Relaxed structures from a DFT study of interstitial Zn at the Ga core of the 90° Shockley partial in GaSb (F-43m)

They can include metastable forms and reference structures, such as a clean host or a free molecule. Learned potentials proposed many of the starting structures, and made any amorphous part.

The defect in the dipole's cell (Ga288Sb288Zn, charge -2), relaxed in r2SCAN:
577
Lattice="21.2393 -21.3152 0.0118 23.7565 21.3152 -0.032 0 0 17.3492" pbc="T T T"
Sb 22.107 -18.207 0.015
Ga 24.576 -17.293 0.01
Sb 16.962 -14.651 0.016
Sb 24.476 -14.641 0.008
Ga 19.471 -13.757 0.019
Ga 26.945 -13.716 0.009
Sb 11.881 -11.107 0.023
Sb 19.439 -11.092 0.016
Sb 26.913 -11.076 0.006
Ga 21.948 -10.205 0.014
Sb 29.419 -7.566 0.002
Sb 21.984 -7.545 0.016
Ga 24.494 -6.652 0.014
Ga 31.91 -6.709 0.021
Ga 9.302 -6.645 0.017
Ga 16.981 -6.645 0.011
Sb 31.95 -4.069 0.013
Sb 9.213 -3.981 0.012
Sb 17.108 -3.983 0.006
Sb 24.617 -3.992 0.016
Ga 4.14 -3.103 0.028
Ga 19.662 -3.106 0.015
Ga 27.132 -3.094 0.013
Sb 20.027 -0.46 0.017
Sb 41.344 -0.467 -0.018
Ga 1.22 0.448 0.023
Ga 22.548 0.453 0.017
Sb 38.329 3.036 0.004
Sb 8.254 3.12 -0.005
Sb 22.858 3.103 0.01
Sb 15.52 3.246 0.006
Ga 33.075 3.916 0.033
Ga 25.386 4.004 0.012
Ga 40.821 3.999 -0.004
Ga 18 4.062 0.01
Sb 33.094 6.607 0.002
Sb 18.066 6.692 0.008
Sb 25.501 6.664 0.007
Ga 28.026 7.541 0.01
Ga 35.629 7.51 -0.004
Ga 20.55 7.573 0.002
Sb 13.116 10.196 -0.008
Sb 20.571 10.218 0.002
Sb 28.061 10.207 0.003
Ga 15.615 11.023 0.004
Ga 23.059 11.113 -0.004
Ga 30.578 11.092 0.011
Sb 15.597 13.647 0.019
Sb 23.019 13.767 -0.01
Sb 30.549 13.762 -0.001
Ga 18.047 14.599 -0.018
Ga 25.511 14.66 -0.009
Sb 25.403 17.316 -0.018
Ga 20.396 18.19 -0.016
Ga 34.448 -3.282 0.124
Sb 3.751 -0.449 0.09
Ga 8.584 0.445 0.077
Ga 14.986 0.682 0.339
Sb 34.901 -0.692 0.473
Ga 12.706 0.687 1.343
Sb 13.228 -3.861 2.007
Sb 37.5 -0.638 2.048
Sb 11.876 3.158 2.035
Ga 13.164 -6.557 2.103
Ga 42.528 0.463 2.147
Ga 7.005 4.056 2.133
Ga 14.287 4.155 2.139
Ga 9.407 7.596 2.103
Sb 21.649 17.291 2.15
Ga 24.116 18.197 2.148
Sb 18.374 -18.201 2.186
Ga 20.861 -17.297 2.188
Sb 20.745 -14.643 2.183
Sb 28.18 -14.618 2.162
Ga 15.646 -13.807 2.186
Ga 23.236 -13.75 2.18
Sb 15.647 -11.114 2.177
Sb 23.199 -11.095 2.179
Sb 30.618 -11.093 2.152
Ga 33.112 -10.265 2.171
Ga 10.622 -10.175 2.196
Ga 18.17 -10.211 2.187
Ga 25.69 -10.193 2.18
Sb 33.1 -7.641 2.183
Sb 10.627 -7.478 2.19
Sb 18.212 -7.536 2.195
Sb 25.722 -7.542 2.181
Ga 35.6 -6.871 2.214
Ga 20.742 -6.656 2.188
Ga 28.217 -6.654 2.173
Sb 5.473 -3.952 2.195
Sb 20.875 -3.992 2.197
Sb 28.322 -4.001 2.182
Ga 37.973 -3.244 2.163
Ga 23.407 -3.091 2.188
Ga 30.827 -3.136 2.196
Ga 8.035 -3.031 2.249
Ga 15.861 -3.043 2.156
Sb 31.088 -0.482 2.203
Sb 23.765 -0.444 2.183
Ga 18.913 0.448 2.21
Ga 26.338 0.448 2.158
Ga 5.056 0.483 2.231
Sb 34.269 3.004 2.233
Sb 4.562 3.122 2.171
Sb 19.152 3.104 2.18
Sb 26.645 3.102 2.168
Ga 36.922 3.831 2.167
Ga 29.22 3.95 2.182
Ga 21.649 4.004 2.179
Sb 36.879 6.548 2.16
Sb 29.298 6.63 2.169
Sb 21.763 6.661 2.171
Sb 14.35 6.765 2.173
Ga 31.843 7.495 2.196
Ga 16.847 7.567 2.178
Ga 24.263 7.562 2.173
Sb 16.852 10.196 2.184
Sb 24.303 10.222 2.167
Sb 31.866 10.192 2.175
Ga 19.326 11.098 2.169
Ga 26.808 11.117 2.168
Sb 19.284 13.744 2.164
Sb 26.785 13.781 2.163
Ga 21.759 14.641 2.159
Ga 29.288 14.697 2.166
Sb 23.788 20.856 2.156
Sb 35.574 -4.273 2.271
Zn 10.439 -1.373 2.291
Sb 16.423 -0.426 2.255
Sb 7.67 -0.368 2.432
Ga 33.546 0.425 2.407
Sb 12.732 -0.373 3.91
Ga 12.058 -2.985 4.226
Ga 38.743 0.398 4.222
Ga 10.663 4.112 4.232
Sb 16.963 -14.664 4.348
Ga 19.471 -13.765 4.35
Ga 26.958 -13.746 4.344
Sb 19.444 -11.102 4.349
Sb 26.917 -11.097 4.344
Ga 14.387 -10.167 4.334
Ga 21.951 -10.211 4.347
Ga 29.4 -10.209 4.327
Sb 21.993 -7.552 4.349
Sb 29.413 -7.57 4.341
Sb 14.407 -7.47 4.311
Ga 31.902 -6.72 4.347
Ga 24.498 -6.647 4.348
Sb 24.629 -3.993 4.349
Ga 4.111 -3.112 4.342
Sb 34.919 -0.696 4.318
Sb 3.754 -0.452 4.346
Sb 41.31 -0.457 4.286
Ga 1.248 0.457 4.339
Sb 38.304 3.049 4.325
Sb 15.451 3.13 4.287
Sb 22.87 3.104 4.342
Sb 8.201 3.216 4.325
Ga 17.939 4 4.342
Ga 25.4 4 4.338
Ga 40.81 3.987 4.314
Sb 18.042 6.649 4.344
Sb 10.652 6.74 4.255
Sb 25.514 6.666 4.333
Ga 20.53 7.544 4.338
Ga 35.624 7.489 4.338
Ga 13.124 7.61 4.339
Ga 28.039 7.552 4.331
Sb 13.116 10.232 4.342
Sb 20.559 10.194 4.333
Sb 28.081 10.226 4.329
Ga 23.046 11.098 4.336
Ga 30.604 11.129 4.334
Sb 23.009 13.753 4.33
Sb 30.602 13.816 4.326
Ga 18.048 14.619 4.34
Ga 25.498 14.647 4.327
Sb 25.384 17.302 4.321
Ga 20.409 18.206 4.315
Sb 22.119 -18.202 4.356
Ga 24.589 -17.287 4.36
Sb 24.478 -14.638 4.352
Sb 11.879 -11.122 4.358
Ga 16.953 -6.611 4.36
Ga 9.372 -6.546 4.381
Sb 31.922 -4.09 4.382
Sb 39.207 -4.052 4.352
Sb 17.047 -3.937 4.374
Sb 9.407 -3.839 4.409
Ga 34.391 -3.254 4.406
Ga 19.623 -3.086 4.358
Ga 27.14 -3.091 4.359
Sb 19.99 -0.44 4.431
Sb 27.483 -0.449 4.363
Ga 15.22 0.47 4.42
Ga 22.537 0.453 4.369
Sb 30.438 3.045 4.377
Ga 33.044 3.874 4.43
Sb 33.09 6.576 4.389
Ga 15.62 11.045 4.362
Sb 15.6 13.667 4.385
Ga 30.035 0.385 4.485
Ga 8.81 0.65 4.702
Ga 11.093 0.652 5.708
Sb 11.822 3.147 6.376
Ga 9.425 7.588 6.444
Sb 18.354 -18.209 6.519
Ga 20.847 -17.308 6.523
Sb 20.738 -14.648 6.522
Sb 28.188 -14.609 6.523
Ga 15.681 -13.767 6.512
Ga 23.231 -13.753 6.522
Sb 15.664 -11.089 6.498
Sb 23.194 -11.097 6.52
Sb 30.633 -11.09 6.489
Ga 10.623 -10.19 6.53
Ga 18.184 -10.205 6.513
Ga 25.685 -10.194 6.509
Ga 33.116 -10.223 6.517
Sb 33.11 -7.597 6.524
Sb 10.636 -7.496 6.538
Sb 18.224 -7.541 6.51
Sb 25.719 -7.543 6.517
Ga 20.748 -6.66 6.513
Ga 28.215 -6.651 6.511
Ga 13.166 -6.558 6.502
Sb 5.413 -4.006 6.509
Sb 20.877 -4.003 6.51
Sb 28.323 -4.006 6.525
Sb 13.221 -3.865 6.489
Ga 7.905 -3.062 6.535
Ga 23.405 -3.1 6.512
Ga 37.975 -3.13 6.509
Ga 30.789 -3.032 6.526
Sb 23.742 -0.452 6.521
Sb 31.476 -0.495 6.519
Sb 37.691 -0.479 6.465
Ga 4.861 0.454 6.548
Ga 26.251 0.465 6.504
Ga 42.533 0.453 6.459
Sb 4.592 3.118 6.51
Sb 19.129 3.092 6.515
Sb 26.621 3.112 6.514
Ga 36.992 3.928 6.516
Ga 14.306 4.017 6.473
Ga 21.64 3.988 6.507
Ga 29.179 3.998 6.515
Ga 7.039 4.068 6.521
Sb 36.931 6.613 6.504
Sb 14.328 6.664 6.488
Sb 21.758 6.65 6.506
Sb 29.277 6.664 6.511
Ga 16.817 7.531 6.512
Ga 24.263 7.545 6.503
Ga 31.818 7.528 6.529
Sb 16.842 10.17 6.526
Sb 24.298 10.206 6.501
Sb 31.857 10.213 6.511
Ga 19.323 11.069 6.502
Ga 26.804 11.094 6.499
Sb 19.293 13.714 6.494
Sb 26.771 13.756 6.494
Ga 21.76 14.645 6.498
Ga 29.276 14.649 6.492
Sb 21.654 17.299 6.489
Ga 24.125 18.205 6.492
Sb 23.83 20.87 6.492
Ga 35.598 -6.768 6.557
Sb 35.574 -4.145 6.584
Ga 15.814 -3.007 6.568
Sb 7.341 -0.441 6.617
Ga 18.693 0.449 6.597
Sb 34.465 2.989 6.584
Ga 35.063 0.354 6.731
Sb 16.096 -0.348 6.762
Sb 11.073 -0.416 8.212
Ga 29.989 0.386 8.493
Sb 14.44 -7.526 8.646
Sb 39.206 -4.095 8.649
Ga 11.712 -3.012 8.556
Ga 38.922 0.424 8.581
Ga 10.683 4.092 8.564
Sb 10.645 6.72 8.61
Sb 22.117 -18.206 8.692
Ga 24.591 -17.306 8.689
Sb 16.964 -14.645 8.687
Sb 24.485 -14.649 8.686
Ga 19.473 -13.754 8.691
Ga 26.951 -13.715 8.68
Sb 11.876 -11.121 8.701
Sb 19.438 -11.091 8.689
Sb 26.918 -11.074 8.679
Ga 14.396 -10.207 8.672
Ga 21.946 -10.205 8.687
Ga 29.408 -10.198 8.657
Sb 29.425 -7.557 8.675
Sb 21.979 -7.547 8.689
Ga 16.977 -6.65 8.682
Ga 24.486 -6.654 8.684
Ga 31.915 -6.69 8.692
Ga 9.301 -6.63 8.698
Sb 31.946 -4.051 8.685
Sb 9.212 -3.963 8.709
Sb 17.105 -3.988 8.68
Sb 24.601 -3.999 8.689
Ga 4.144 -3.103 8.697
Ga 19.657 -3.111 8.685
Ga 27.106 -3.092 8.673
Sb 20.019 -0.464 8.691
Sb 41.405 -0.469 8.653
Sb 27.439 -0.45 8.664
Ga 1.258 0.453 8.724
Ga 22.53 0.455 8.675
Sb 30.421 3.042 8.663
Sb 38.338 3.047 8.676
Sb 8.266 3.11 8.662
Sb 22.855 3.104 8.682
Sb 15.518 3.239 8.682
Ga 33.032 3.857 8.701
Ga 25.383 4.005 8.68
Ga 40.829 4.009 8.665
Ga 17.998 4.057 8.682
Sb 33.084 6.566 8.683
Sb 18.066 6.688 8.68
Sb 25.5 6.664 8.679
Ga 28.023 7.546 8.682
Ga 35.612 7.494 8.665
Ga 13.128 7.571 8.651
Ga 20.551 7.568 8.676
Sb 13.121 10.198 8.654
Sb 20.572 10.215 8.675
Sb 28.06 10.21 8.676
Ga 15.608 11.057 8.69
Ga 23.06 11.109 8.67
Ga 30.58 11.092 8.683
Sb 15.582 13.69 8.717
Sb 23.022 13.763 8.665
Sb 30.552 13.763 8.67
Ga 18.053 14.584 8.658
Ga 25.513 14.656 8.666
Sb 25.407 17.312 8.661
Ga 20.402 18.18 8.662
Ga 34.448 -3.283 8.809
Sb 3.793 -0.444 8.775
Ga 8.6 0.43 8.756
Ga 14.953 0.68 9.023
Sb 34.919 -0.699 9.25
Ga 12.663 0.664 10.014
Sb 37.559 -0.642 10.576
Sb 13.227 -3.864 10.682
Sb 11.876 3.154 10.703
Sb 28.186 -14.619 10.832
Sb 15.644 -11.118 10.849
Sb 30.624 -11.092 10.821
Ga 33.124 -10.277 10.836
Sb 33.111 -7.655 10.839
Ga 28.207 -6.662 10.841
Ga 13.17 -6.555 10.775
Sb 28.298 -4.01 10.841
Ga 37.993 -3.246 10.824
Ga 15.856 -3.046 10.825
Sb 31.009 -0.474 10.776
Ga 26.222 0.464 10.822
Ga 42.536 0.47 10.829
Sb 4.591 3.103 10.849
Sb 26.623 3.107 10.848
Ga 36.915 3.834 10.832
Ga 29.198 3.967 10.842
Ga 7.026 4.057 10.8
Ga 14.285 4.153 10.813
Sb 36.873 6.548 10.828
Sb 29.287 6.642 10.847
Sb 21.761 6.658 10.847
Sb 14.348 6.763 10.845
Ga 9.412 7.597 10.774
Ga 16.846 7.563 10.848
Ga 24.262 7.561 10.847
Sb 24.303 10.22 10.843
Sb 31.865 10.19 10.848
Ga 19.329 11.091 10.845
Ga 26.808 11.116 10.843
Sb 19.289 13.735 10.841
Sb 26.785 13.779 10.839
Ga 21.763 14.636 10.836
Ga 29.294 14.681 10.843
Sb 21.655 17.286 10.826
Ga 24.121 18.194 10.827
Sb 23.795 20.854 10.841
Sb 18.381 -18.196 10.855
Ga 20.869 -17.295 10.861
Sb 20.746 -14.642 10.855
Ga 15.643 -13.809 10.855
Ga 23.239 -13.754 10.852
Sb 23.197 -11.099 10.85
Ga 10.619 -10.174 10.868
Ga 18.167 -10.214 10.86
Ga 25.686 -10.198 10.851
Sb 10.633 -7.473 10.861
Sb 18.206 -7.54 10.868
Sb 25.712 -7.548 10.85
Ga 35.59 -6.813 10.929
Ga 20.734 -6.66 10.86
Sb 5.455 -3.969 10.874
Sb 20.86 -3.998 10.87
Ga 23.386 -3.096 10.856
Ga 30.795 -3.134 10.857
Ga 7.963 -3.024 10.918
Sb 16.412 -0.43 10.927
Sb 23.69 -0.444 10.866
Ga 18.905 0.443 10.886
Ga 5.086 0.459 10.931
Sb 34.264 2.979 10.924
Sb 19.149 3.098 10.853
Ga 21.645 4.001 10.854
Ga 31.837 7.491 10.863
Sb 16.853 10.193 10.853
Sb 35.558 -4.19 10.998
Sb 7.675 -0.36 11.092
Ga 33.486 0.409 11.176
Sb 12.675 -0.381 12.545
Ga 12.084 -2.978 12.906
Sb 41.234 -0.467 12.917
Ga 38.659 0.433 12.856
Ga 10.668 4.113 12.9
Sb 10.652 6.74 12.928
Sb 22.12 -18.204 13.031
Ga 24.596 -17.304 13.031
Sb 16.961 -14.659 13.019
Sb 24.475 -14.654 13.022
Ga 19.471 -13.766 13.021
Ga 26.952 -13.763 13.015
Sb 11.878 -11.12 13.028
Sb 19.44 -11.103 13.022
Sb 26.902 -11.118 13.015
Ga 14.388 -10.169 13.007
Ga 21.947 -10.214 13.018
Ga 29.384 -10.248 12.999
Sb 21.984 -7.556 13.021
Sb 29.376 -7.617 13.008
Sb 14.408 -7.474 12.982
Ga 31.876 -6.841 13.007
Ga 24.487 -6.656 13.018
Ga 16.953 -6.613 13.035
Ga 9.387 -6.505 13.038
Sb 31.867 -4.228 13
Sb 39.204 -4.061 13.021
Sb 24.605 -4.002 13.018
Sb 17.046 -3.939 13.044
Sb 9.415 -3.792 13.043
Ga 4.113 -3.116 13.031
Ga 19.619 -3.089 13.035
Ga 27.11 -3.105 13.008
Sb 3.757 -0.456 13.033
Sb 27.373 -0.451 13.009
Ga 29.874 0.427 12.956
Ga 1.244 0.457 13.02
Sb 15.434 3.105 12.959
Sb 22.862 3.106 13.022
Sb 30.424 3.054 13.038
Sb 38.309 3.079 12.986
Sb 8.2 3.231 13.006
Ga 17.924 3.98 13.014
Ga 25.389 4.01 13.014
Ga 40.828 3.994 12.982
Sb 18.037 6.631 13.012
Sb 25.511 6.674 13.013
Ga 20.524 7.534 13.015
Ga 35.622 7.492 13.007
Ga 13.125 7.605 13.014
Ga 28.036 7.565 13.008
Sb 13.116 10.225 13.016
Sb 20.558 10.187 13.01
Sb 28.085 10.237 13.007
Ga 15.62 11.03 13.031
Ga 23.045 11.093 13.012
Ga 30.61 11.142 13.006
Sb 23.01 13.749 13.007
Sb 30.619 13.831 13.003
Ga 18.049 14.608 13.013
Ga 25.5 14.643 13.005
Sb 25.385 17.298 12.999
Ga 20.402 18.198 12.984
Sb 19.973 -0.441 13.116
Ga 15.156 0.434 13.074
Ga 22.513 0.456 13.064
Ga 33.05 3.879 13.106
Sb 33.084 6.58 13.063
Sb 15.604 13.652 13.057
Ga 34.288 -3.302 13.161
Ga 8.779 0.662 13.364
Sb 33.786 -0.705 13.626
Ga 11.068 0.669 14.341
Sb 31.183 -0.667 14.97
Sb 37.687 -0.494 15.098
Ga 42.455 0.447 15.118
Sb 11.815 3.148 15.052
Ga 14.301 4.012 15.143
Ga 9.423 7.578 15.12
Sb 23.773 20.866 15.143
Sb 18.345 -18.21 15.192
Ga 20.841 -17.312 15.196
Sb 20.729 -14.654 15.195
Sb 28.182 -14.607 15.2
Ga 15.695 -13.753 15.189
Ga 23.223 -13.762 15.19
Sb 15.67 -11.079 15.174
Sb 23.183 -11.106 15.191
Sb 30.628 -11.101 15.165
Ga 10.624 -10.182 15.197
Ga 18.19 -10.2 15.189
Ga 25.674 -10.216 15.183
Ga 33.115 -10.245 15.196
Sb 25.695 -7.567 15.188
Sb 33.104 -7.623 15.203
Sb 10.637 -7.485 15.198
Sb 18.226 -7.536 15.187
Ga 35.596 -6.808 15.225
Ga 20.751 -6.658 15.19
Ga 28.19 -6.702 15.182
Ga 13.17 -6.559 15.17
Sb 28.252 -4.059 15.185
Sb 5.421 -4.005 15.191
Sb 20.879 -4.001 15.188
Sb 13.225 -3.867 15.157
Ga 30.745 -3.265 15.157
Ga 37.95 -3.157 15.17
Ga 7.915 -3.057 15.184
Ga 23.408 -3.099 15.192
Ga 15.815 -3.012 15.236
Sb 23.747 -0.451 15.208
Ga 4.852 0.453 15.239
Ga 26.256 0.474 15.198
Sb 4.587 3.116 15.192
Sb 19.124 3.091 15.192
Sb 26.616 3.119 15.189
Ga 21.636 3.988 15.187
Ga 29.172 3.998 15.179
Ga 37.03 3.97 15.196
Ga 7.031 4.074 15.2
Sb 21.755 6.65 15.185
Sb 36.945 6.643 15.174
Sb 14.325 6.661 15.165
Sb 29.278 6.665 15.184
Ga 16.819 7.515 15.18
Ga 24.26 7.548 15.182
Ga 31.816 7.542 15.199
Sb 16.847 10.15 15.19
Sb 24.299 10.207 15.179
Sb 31.856 10.224 15.183
Ga 19.321 11.069 15.177
Ga 26.805 11.097 15.177
Sb 19.291 13.716 15.172
Sb 26.773 13.758 15.172
Ga 21.758 14.646 15.17
Ga 29.279 14.651 15.167
Sb 21.648 17.303 15.162
Ga 24.118 18.207 15.164
Sb 35.561 -4.184 15.269
Sb 7.333 -0.439 15.288
Ga 18.68 0.45 15.277
Sb 34.509 3.049 15.266
Sb 16.08 -0.351 15.418
Ga 35.232 0.465 15.474
Sb 11.085 -0.4 16.882
Ga 11.704 -3.013 17.23
Ga 10.678 4.089 17.243
Ga 14.402 -10.198 17.349
Ga 29.404 -10.207 17.334
Sb 14.442 -7.517 17.321
Sb 39.195 -4.074 17.327
Sb 27.553 -0.454 17.296
Ga 30.146 0.44 17.28
Ga 38.818 0.381 17.323
Sb 30.473 3.089 17.318
Sb 10.643 6.717 17.29
Ga 13.125 7.569 17.33
